First-principles data

Q: What does r2SCAN give for the fcc Rh(111)/TaN(111)/fcc Rh(111) junction with 11 atomic layers of Ta-terminated rock-salt TaN (stack listed bottom to top, 4:3:4 surface unit cells, maximum strain 0.1%, twist between close-packed rows of successive crystals 30° then 30°, leads twinned) (remark: an idealized interface; a lower structure may exist)?
A: The σ_Bader(Rh, bottom) is -6.9 e/nm², the net Bader charge per unit area of the TaN is 13.8 e/nm² and the net Bader charge per unit area of the upper Rh is -6.9 e/nm².